Computed values

[r2SCAN+rVV10//rev-vdW-DF2] HCHO* dissociation to HCO* + H* on CH2CHCH2/Rh(111) with 3.0 CH2CHCH2 species/nm², 1.01 nm² of surface per periodic cell (remark: the same calculation in rev-vdW-DF2 missed its lab check on clean surfaces' barriers; the slab's lower magnetic state isn't used): barrier height from the adsorbed reactant to the transition state = 0.05 eV, activation barrier for the back reaction starting from separately adsorbed products = 0.69 eV, ΔΔE_TS (covered − clean, each vs. gas phase) = -0.05 eV
[RPBE//rev-vdW-DF2] HCOOH* → COOH* + H* on Cp-precovered Ir(111) (1.9 Cp/nm²), 1.61 nm² of surface per periodic cell (remark: the layer has a lower arrangement that the search missed; the reactant is unbound in this method, so this means little): barrier height from the adsorbed reactant to the transition state = 0.32 eV